formula	system	method	shortest Mg-O bond distance [Å]	length of the longest magnesium–oxygen bond [Å]	d(Mg–C_ads) [Å]
MgO(100) (clean surface)	surface Mg atom (bonded to 5 O, and to C of the adsorbate; level with the adsorbate-free surface's top heavy atom) beside intact adsorbed AlMe3, at a coverage of 0.71/nm²	r²SCAN+rVV10	2.03	2.21	2.53